Calculated properties

crystal, space group, case, theory, remark, result, measured
monoclinic ordered Ge₀.₂₅Si₀.₇₅, P2/m, "(001) slab, H-capped slab of thickness 20.1 Å", PBE0@PBE, -, EA 3.20 eV, -
rhombohedral PtTe, R3̄m, "neutral Te-site vacancy, 28 atoms per supercell", rev-vdW-DF2, -, D(E) averaged from about 0.4 eV below to about 0.4 eV above EF 0.503 states/eV per atom, -
monoclinic GaAl₂, C2/c, "(001) slab, 11.5 Å thick film", MS2, doubtful: it includes the strain energy of another functional's geometry, E_surf 0.91 J m-2, -
1T-PtSe2, P-3m1, -, DFT (LDA), doubtful: it includes the strain energy of another functional's geometry, formation energy from the elements -0.32 eV/atom, -
rhombohedral InSbSTe₂, R3m, -, PBE+D3(BJ), -, formation energy from the elements -0.21 eV/atom, -
monoclinic Ni₅Pd₃Si₂Ge₆, Pm, -, DFT-r2SCAN, -, D(E) averaged from about 0.4 eV below to about 0.4 eV above EF 0.319 states/eV per atom; mixing energy relative to Pd₄SiGe₃ and Ni₄SiGe₃ in the P21/m structure 29.32 meV per atom, -
tetragonal TiNbRu₄Al₂, P4/mmm, -, DFT-PBEsol, doubtful, D(E) averaged from about 0.4 eV below to about 0.4 eV above EF 0.469 states/eV per atom, -
D019 Fe3Ga, P63/mmc, "(0001) surface, 8.2 Å film", DFT-PBE, doubtful: it includes the strain energy of another functional's geometry, E_surf 1.77 J m-2, -
cubic Rb₂MoAgCl₆, Fm3̄m, "neutral Mo-on-Cl antisite, 30 atoms per supercell", DFT-PBEsol, doubtful, computed largest eigenvalue gap in the neighborhood of the Fermi level 0.482 eV; computed E_gap (HOMO-LUMO) 0.482 eV, -
TiMoN2, P-3m1, -, PET-OMAD-S (machine-learned potential), -, formation energy from the elements -1.16 eV/atom, -
orthorhombic gallium mononitride, Cmc2₁, "Zn-on-Ga substitution, -1.2% (112̄0) epitaxial strain, dopant fraction 1/16", DFT-PBEsol, -, "length of lattice vector a 3.215 angstrom; lattice constant b 5.444 angstrom; cell length c 5.121 angstrom; doped-site bond distance d_avg, averaged over the 4 nearest neighbours 1.994 angstrom; per-atom volume change ΔV/V0 0.220 %", -
monoclinic NbTaTi₂O₈, C2/m, -, DFT-PBEsol, -, mean atomic volume 11.1 A^3/atom, -
monoclinic Pt₅Pd₃, P2/m, -, rev-vdW-DF2, doubtful, D(E) averaged from about 0.4 eV below to about 0.4 eV above EF 1.470 states/eV per atom, -
trigonal TiSiC₂, P3m1, -, DFT-r2SCAN, -, length of lattice vector a 3.184 angstrom; cell length c 21.34 angstrom, -
In2Ga2AlAs5, Cm, "(010) surface, 8.2 Å film", DFT-PBEsol, -, EA 3.97 eV, -
triclinic Ga₅AlAs₄Sb₂, P1, "neutral Ga-site vacancy (site 4 of 5), pure-element reservoirs, 24-atom supercell", DFT (LDA), doubtful, energy of formation 3.01 eV, -
geversite (platinum diantimonide), -, "(001) slab, 13.1 Å thick film", DFT-PBE, -, E_surf 0.71 J m-2, -
orthorhombic Sc₂AlN₃, Cmcm, "(001) slab, 4.3 Å thick film", DFT (LDA), -, ionization potential (IP) 3.77 eV, -
RuCoGeSi, P21, "(100) surface, 13.9 Å film", DFT-PBEsol, -, D(E) averaged from about 0.2 eV below to about 0.2 eV above EF 0.598 states/eV per atom; near-EF spin polarization -5.52 %; largest on-site spin moment 0.617 μB, -
trigonal TaNbVN₃, P3m1, "neutral Ta-on-vanadium antisite, pure-element reservoirs, 24-atom supercell", DFT-PBE, doubtful: it includes the strain energy of another functional's geometry, energy of formation 0.28 eV, -
chalcopyrite copper indium disulfide, -, "(110) slab, 9.9 Å thick film", DFT-r2SCAN, -, ionization potential (IP) 5.24 eV, CuInS2 (I-42d): ionisation energy = 5.05 eV
rhombohedral Sb₂SSeTe, R3m, -, DFT-PBE, -, computed min. direct gap 0.592 eV, -
B32 LiCd, -, "Hg-on-Cd substitution, 6.25% Hg doping", DFT-PBE, -, D(E) averaged from about 0.4 eV below to about 0.4 eV above EF 0.334 states/eV per atom, -
L10 MnGa, -, "(110) slab, 11.3 Å thick film", DFT-PBE, -, total magnetic moment per atom 1.31 μB per atom, -